- LaAu3Sn2 (space group Immm): DFT-r2SCAN worst-axis resistivity scaling figure of merit ρ0 × λ 40.5 ×10⁻¹⁶ Ω m²
- RbNaAgSb (space group P21/m): r2SCAN with spin–orbit coupling band gap Eg including spin-orbit coupling (r2SCAN) 0.82 eV
- V3Mo2B6 (space group Cmmm): DFT-r2SCAN interband contribution to ε2 at 0.5 eV 90, interband contribution to ε2 at 0.75 eV 51, interband contribution to ε2 at 1 eV 38, interband contribution to ε2 at 1.25 eV 31, interband contribution to ε2 at 1.5 eV 24, interband contribution to ε2 at 2 eV 18
- MnAlSi (space group I4mm): r2SCAN shifted to the HSE06 gap refractive index at 589 nm (E ⊥ c) 4.27, refractive index for 589 nm light polarised parallel to the c-axis 4.35
- NH4GaF4 (space group I4/mcm): r2SCAN+rVV10 average QTAIM charge of N -1.12 e, average QTAIM charge of H 0.51 e, average QTAIM charge of Ga 2.21 e, average QTAIM charge of F -0.78 e
- Sr2Ag2F7 (space group C2/m): DFT-r2SCAN electron effective mass mn* (density of states) 16 m_e, effective density of states in the conduction band at 300 K 1.6e+21 cm⁻³, energy separation to the next conduction band of the same spin 2.61 eV, hole effective mass mh* 11 m_e, mdh* 11 m_e, hole effective density of states (Nv) at 300 K 8.9e+20 cm⁻³
- NaCuF2 (space group R-3m): DFT-r2SCAN nearest-neighbour Cu–F distance 1.81 Å, nearest-neighbour Na–F distance 2.24 Å
- ordered K0.75Na0.25Br (space group Cmmm): r2SCAN+rVV10 nearest-neighbour Na–Br distance 3.07 Å, nearest-neighbour K–Br distance 3.20 Å